We ran r²SCAN on antiperovskite Co4N (uniaxial strain ∥ [111]: +2%) and found that its lowest zone-centre optic mode frequency (negative when imaginary) is 129.7 1/cm.